First-principles data

We ran r2SCAN on PtBeSi3 (R3m) and found that its average volume per atom is 16.1 A^3/atom.

We ran rev-vdW-DF2 on Rb4Te (R-3m, rhombohedral) and found that its net magnetic moment μ is 0.00 μ_B/atom.

We ran r2SCAN on Au3Y (Pmmn, orthorhombic) and found that its net magnetic moment μ is 0.00 μ_B/atom.

When famatinite-type InGa3P4 (I-42m) is calculated with r2SCAN, the net magnetic moment μ is 0.00 μ_B/atom.

We ran r2SCAN on HB4O5F3 (P1, triclinic) and found that its average volume per atom is 9.1 A^3/atom.

We ran HSE06 on PtBa2Te (R-3m, rhombohedral) and found that its calculated smallest direct band-gap energy Eg,dir is 1.73 eV.

When LiNbRhTl (F-43m) is calculated with r2SCAN, the electronic contribution to the dielectric constant is 25.35, the lowest optical phonon frequency at Γ is 151 cm-1 and the highest optical phonon frequency for q → 0 including the nonanalytic term is 394 cm-1.

We ran r2SCAN+rVV10 on Rb2CuHCl6 (I4/mmm) and found that its calculated Eg is 0.93 eV.

We ran HSE06 on VO3H (Cc, monoclinic) and found that its calculated Eg is 3.78 eV.

When RbB5C (P4/nmm) is calculated with r2SCAN, the average volume per atom is 10.4 A^3/atom.

When TaKS2 (R-3m, rhombohedral) is calculated with r2SCAN, the E_f is -1.18 eV per atom.

When Lu2CBr2 (P-3m1) is calculated with r2SCAN, the conduction-band effective mass is 0.46 mₑ.

We ran r2SCAN+rVV10 on Sn2Li2Te3 (R-3m, rhombohedral) and found that its decomposition energy (negative if stable) is 43 meV/atom.

We ran HSE06 on Cu3Na3OTe2 (P31m, trigonal) and found that its calculated smallest direct band-gap energy Eg,dir is 1.32 eV.

When Mg2Ca (P63/mmc, hexagonal) is calculated with PBEsol with the coupling to phonons, the electronic heat capacity coefficient γel is 5.28 mJ/(mol K²).

When RhAsTe (P213) is calculated with r2SCAN, the electronic contribution to the dielectric constant is 22.02, the lowest optical phonon frequency at Γ is 106 cm-1 and the highest optical phonon frequency for q → 0 including the nonanalytic term is 264 cm-1.